{"formula": "NbAl₃₅N₃₆", "sg": "P3m1, no. 156", "xc": "r²SCAN", "mass density [g/cc]": 3.38, "decomposition energy ΔE_d (compound minus competing phases) [meV atom⁻¹]": 50, "cohesive energy E_c [eV atom⁻¹]": 5.80}